Q: What does r2SCAN molecular dynamics give for the S knock-on in tungsten disulfide (2H polytype, bonded to 3 W, 150-atom cell at 0 K, at r2SCAN+rVV10's lattice, kicked along [0.7 0.3 -1 0.48], 31° from pointing at a bonded neighbour, on a line that passes 0.8 Å from the S atom 4.4 Å ahead) (remark: not checked against measurements; from the kinematics of one head-on collision with a free atom)?
A: The lowest Xe ion impact energy that can deliver the threshold recoil for any residual damage is 85.3 eV and the minimum incident electron energy to transfer the threshold displacement energy (any surviving defect) is 521 keV.

Q: What does r2SCAN molecular dynamics give for the Mo knock-on in molybdenum disulphide (2H polytype, bonded to 6 S, 150-atom cell at 0 K, at r2SCAN+rVV10's lattice, kicked along [-1 0.5 0.5 0.29], 24° from pointing at a bonded neighbour, on a line that passes 1.0 Å from the S atom 2.2 Å ahead) (remark: not checked against measurements; from the kinematics of one head-on collision with a free atom)?
A: The lowest Xe ion impact energy that can deliver the threshold recoil for any residual damage is 20.2 eV and the minimum incident electron energy to transfer the threshold displacement energy (any surviving defect) is 557 keV.

Task: estimate the r2SCAN molecular dynamics result for the In knock-on in As2GaIn (CuAu-ordered zinc blende structure, bonded to 4 As, 144-atom cell at 0 K, kicked about 3° off [111], 2° from pointing at a bonded neighbour, on a line that passes 0.1 Å from the As atom 2.6 Å ahead) (remark: not checked against measurements; from the kinematics of one head-on collision with a free atom).
Answer: lowest Xe ion impact energy that can deliver the threshold recoil for any residual damage 10.4 eV and minimum incident electron energy to transfer the threshold displacement energy (any surviving defect) 393 keV

Q: What does r2SCAN molecular dynamics give for the O knock-on in hafnia (monoclinic baddeleyite structure, axes a < b < c, β = 99°, bonded to 3 Hf, 192-atom cell at 0 K, kicked along [0.56 1 0.7], 55° from pointing at a bonded neighbour, on a line that passes 0.8 Å from the O atom 2.7 Å ahead) (remark: this method missed its lab check in oxides; from the kinematics of one head-on collision with a free atom)?
A: The lowest Xe ion impact energy that can deliver the threshold recoil for any residual damage is 88.3 eV and the minimum incident electron energy to transfer the threshold displacement energy (any surviving defect) is 207 keV.

Task: estimate the r2SCAN molecular dynamics result for a recoiling Sb atom in GaSb (space group F-43m) (bonded to 4 Ga, 144-atom cell at 0 K, kicked along [-0.2 -1 -0.57], 29° from pointing at a bonded neighbour, on a line that passes 1.3 Å from the Ga atom 2.3 Å ahead) (remark: not checked against measurements; from the kinematics of one head-on collision with a free atom).
Answer: lowest Xe ion impact energy that can deliver the threshold recoil for any residual damage 13.7 eV and minimum incident electron energy to transfer the threshold displacement energy (any surviving defect) 508 keV